1. Bi1 La1 O6 Ru2 [R3], neutral missing O atom (5-fold site), 30-atom simulation cell: HSE06 (remark: doubtful: the average over energy may be far from the value at the Fermi level itself, and can even change the other way) near-Fermi-level density of states (DOS, window half-width ≈ 0.4 eV) 0.380 states/eV per atom
2. Y4AuCu2Zn [R-3m], Cd substituting for Au, 1 in 4: HSEsol near-Fermi-level density of states (DOS, window half-width ≈ 0.4 eV) 0.565 states/eV per atom
3. VIr3 [Pm-3m]: AM05 near-Fermi-level density of states (DOS, window half-width ≈ 0.4 eV) 0.683 states/eV per atom
4. La8 S1 Sb2 Se1 Te4 [C2/m]: r²SCAN+SOC near-Fermi-level density of states (DOS, window half-width ≈ 0.4 eV) 0.528 states/eV per atom
5. magnetite (Fe3O4) [Fd-3m], Re substituting for Fe (6-fold site), 8.33% Re: optPBE-vdW (remark: doubtful) near-Fermi-level density of states (DOS, window half-width ≈ 0.4 eV) 0.891 states/eV per atom, spin polarisation in the vicinity of the Fermi level -47.46 %, net spin magnetization integrated over the cell 44.58 μB, highest spin magnetic moment among all atomic sites 3.767 μB
6. Al9 Nb1 Ti2 [I4/mmm], substitutional Hf on the Ti site, on 1 of 8 sublattice sites: HSE06 near-Fermi-level density of states (DOS, window half-width ≈ 0.4 eV) 0.261 states/eV per atom
7. Hf4C2SbTe [P-6m2], Si substituting for C, 1 in 8: optPBE-vdW near-Fermi-level density of states (DOS, window half-width ≈ 0.4 eV) 0.363 states/eV per atom
8. ordered In2.5Ga0.5S4 [I-4], neutral H interstitial, 28-atom simulation cell: r2SCAN near-Fermi-level density of states (DOS, window half-width ≈ 0.4 eV) 0.217 states/eV per atom